formula	space group	method	mean Ba Bader volume [Å3]	mean Mg Bader volume [Å3]	mean In Bader volume [Å3]	mean Al Bader volume [Å3]
Ba2MgIn4Al3	P-4m2	DFT (r2SCAN)	28.7	8.9	35.2	21.6